{"formula": "the reaction HCHO* → HCO* + H* on Ru(0001) precovered with 1.3 PhEt per nm²", "case": "1.59 nm² cell, PhEt: ethylbenzene", "xc": "r²SCAN+rVV10//rev-vdW-DF2", "remark": "the same calculation in rev-vdW-DF2 missed its lab check on clean surfaces' barriers", "reaction barrier measured from the adsorbed reactant [eV]": 0.23}